At the r2SCAN level, Pt2Ni8Ga (space group C2/m) shows an average volume per atom of 11.7 Å³ per atom.
At the HSEsol level, a (001) slab of MnSi2 (manganese disilicide) (approx. thickness 15 Å, Ge instead of the outermost Si) shows a computed bandgap of 0.00 eV.